| Crystal | Space group | System | Functional | Remark | E_form [eV] |
|---|---|---|---|---|---|
| CO2Ti6 | No. 58 | C_i⁰, pure-element reservoirs, 36-atom supercell | r2SCAN meta-GGA | doubtful: a label or description may not fit the structure that was computed | -1.65 |
| Pt5Au4 | I4/mmm | neutral Pt-on-Au antisite, 27-atom cell, Pt-rich | MACE-MPA-0 (machine-learned potential) | - | 0.13 |
| intermetallic Pd3AgCu2 | No. 123 | H_i⁰, pure-element reservoirs, 24-atom supercell | r2SCAN meta-GGA | - | -0.11 |
| Mg2Cd5ZnS8 | Cm | neutral H interstitial, 32-atom cell, from the pure elements | DFT (PBEsol) | doubtful: it relaxed to a cell whose proportions differ from the given one's by over 8% | 1.94 |
| intermetallic CoCuAl6 | No. 47 | Vac_Co⁰, pure-element reservoirs, 32-atom supercell | MACE-MPA-0 (machine-learned potential) | - | 1.16 |
| intermetallic Mg3ZrIr4 | No. 229 | Vac_Zr⁰, pure-element reservoirs, 32-atom supercell | PET-MAD-S 1.6 (machine-learned potential) | - | 5.67 |
| As6BGaIn4 | No. 1 | Vac_As⁰ (site 5 of 6), pure-element reservoirs, 36-atom supercell | optB88-vdW | doubtful: it includes the strain energy of another functional's geometry | 0.79 |
| intermetallic LaRhPd2Al4 | No. 166 | Pd_Rh⁰, pure-element reservoirs, 32-atom supercell | SG4 | doubtful: it includes the strain energy of another functional's geometry | 0.31 |
| Si4GeSn3 | Pmm2 | neutral Si vacancy (site 3 of 3), 32-atom cell, from the pure elements | vdW-DF3-opt1 | doubtful: it includes the strain energy of another functional's geometry | 1.43 |
| As3In8N3P2 | No. 6 | Vac_N⁰ (site 2 of 3), pure-element reservoirs, 32-atom supercell | PBEsol+D3 | doubtful: it includes the strain energy of another functional's geometry | 0.77 |
| Sc4CSe3 | Cmmm | neutral Sc vacancy (12-fold site), 32-atom cell, from the pure elements | SevenNet-l3i5 (machine-learned potential) | - | 2.09 |
| CHf6N7Zr2 | No. 47 | Vac_Zr⁰ (next to 2 C and 4 N), pure-element reservoirs, 32-atom supercell | AM05 | doubtful: it includes the strain energy of another functional's geometry | 4.37 |